Simulation summary

crystal  symmetry  system  method  remark  calculated E_gap [eV]  measured
InKO2  Pna21, No. 33  -  r2SCAN meta-GGA  -  2.3  -
NiCu3  Fm-3m, No. 225  -  HSE06 hybrid DFT  -  0.0  Cu0.75Ni0.25 (alloy, Fm-3m): band gap 0 eV (metallic, no gap)
Bi3Mg4Rb  P4/mmm, No. 123  -  HSE06 hybrid DFT  -  1.0  -
Zn2STe  P3m1, No. 156  (11-20) in-plane biaxial strain of -1.2%  DFT-LDA  doubtful: the gap is so narrow that the bands may be crossed or inverted  0.1  unstrained ZnS0.5Te0.5 (alloy): band gap 2.36 eV
Pt8Ag  I4/mmm  on the lattice of Pt8Cu  r²SCAN+D3(BJ)-ATM+SOC  -  0.0  -
Na2Li2TiO4  C2/m  -  HSE06 hybrid DFT  -  4.2  -
MgPd2Cu  P4/mmm  -  HSE06 hybrid DFT  -  0.0  -
AlCuV2  I4/mmm, No. 139  -  LDA (VWN)  -  0.0  -
HfSiC2  P63mc, No. 186  -  HSE06 hybrid DFT  -  1.7  -
Al2InP3  Imm2, No. 44  -  HSE06 hybrid DFT  -  2.2  -
MgPdF6  R-3, No. 148  in the unit cell of PdZnF6  evGW0@r²SCAN  -  6.3  -
Pd9V2Ta  P-3m1, No. 164  -  MVS  -  0.0  -